Computed values

r²SCAN on r²SCAN+rVV10 geometries run on ZnSnO3 glass, reaction Zn-O + H2O → Zn-OH + H-O of one molecule with one Zn-O bond, at one 1.98 Å bond picked for a low product, with the attacked Zn bonded to 5 O, and the leaving O to 2 Zn and 2 Sn at angles of 94°, 102° and 108° to the bond (remark: barely checked against measurements; a learned potential made the glass; other bonds change too; probably about 0.2 eV too low, to judge by coupled cluster on molecules; the search is unsure in glasses with a metal; includes the molecule's move from another atom, where it may react more easily; the attacked bond doesn't fully break) finished: activation energy relative to the molecule's lowest-energy state next to the bond = 1.61 eV
RPBE//r²SCAN+rVV10 run on amorphous SiO2 with 4.1 OH per nm², reaction O-H* + O-V(NMe2)3* → (O)2V(NMe2)2* + HNMe2 (later ligand exchange; following O-H* + V(NMe2)4 → O-V(NMe2)3* + HNMe2; the grafted V is bonded to one O of the surface), 1.45 nm² cell (remark: r2SCAN+rVV10 missed its lab check on barriers; a higher saddle may lie on the way; one patch of a glass that a learned potential made) finished: activation energy = 0.52 eV, E_b,rev referenced to the adsorbed products = 0.28 eV, E_a,overall incl. desorption (largest energy increase from any state to a later one) = 0.52 eV